Simulation summary

Crystal & Symmetry & System & Theory & Remark & Work function [eV] \\
\hline
(11-20) ZrHfAsP surface & R3m & 3.7 Å thin film & DFT (LDA) & - & 4.42 \\
(110) RhNbSb surface & F-43m & 10.9 Å thin film & DFT-r2SCAN & - & 4.49 \\
SrMgZn & P-6m2 & (11-20) surface, 9.6 Å film & DFT-PBEsol & - & 3.11 \\
(100) ZnRhSr surface & P4/nmm & 11.2 Å thin film & DFT-PBEsol & - & 3.06 \\
(11-20) In2Mg2Sr2Ba surface & R-3m & 10.4 Å thin film & SG4 & - & 2.95 \\
(001) PtIr surface & I4_1/amd & 11.6 Å thin film & DFT-r2SCAN & - & 5.71 \\
GaAlAs2 & P-3m1 & (11-20) surface, 7.5 Å film & DFT-PBEsol & - & 5.41 \\
(10-11) AgPt4 surface & R-3m & 7.2 Å thin film & DFT-PBEsol & - & 5.53 \\
(010) ZrSc5P6 surface & C2/m & 5.6 Å thin film & BEEF-vdW & - & 4.18 \\
YScAgZn & F-43m & (110) surface, 7.3 Å film & AM05 & - & 2.80 \\
(100) Y2Ge5 surface & Pmmn & 7.8 Å thin film & DFT-HSE06 & doubtful & 3.64 \\
Zr2TiZn3 & - & (101) film, about 12 Å thick ({310} on the underlying cubic axes) & DFT-PBEsol & - & 4.00 \\
(11-20) Co2RuLa surface & R3m & 6.2 Å thin film & DFT-PBEsol & - & 3.70 \\
(11-20) SrBaF2 surface & R-3m & 11.0 Å thin film & DFT-r2SCAN & - & 2.17 \\
(110) IrMnCrSi surface & F-43m & 4.1 Å thin film & vdW-DF-cx & - & 4.31 \\
(010) Pd3Ge surface & Pnma & 7.8 Å thin film & DFT-PBEsol & - & 4.63 \\
CoBa2N2 & - & (001)-oriented film, thickness t ≈ 13 Å (ordered-cell indices), O substitution at the outermost N sites & DFT (LDA) & doubtful & 1.63 \\
Au2Ag3 & Immm & (001) surface, 14.3 Å film & DFT-PBEsol & doubtful & 4.35 \\
MnGe & P6/mmm & (10-11) surface, 10.8 Å film & DFT-r2SCAN & - & 4.63 \\
Sc4ZrAg5 & P4/mmm & (101) surface, 9.9 Å film & SCAN+rVV10 & - & 3.64 \\
(110) CrW3 surface & Fm-3m & 6.5 Å thin film & SCAN+rVV10 & - & 4.99 \\
(110) AlRhIrMg surface & F-43m & 4.3 Å thin film & DFT-PBEsol & - & 4.47 \\
(11-20) MoVTaC2 surface & R3m & 6.0 Å thin film & r2SCAN+SOC & - & 3.90 \\
(010) RhRu5 surface & Cm & 6.7 Å thin film & DFT-PBEsol & - & 4.57 \\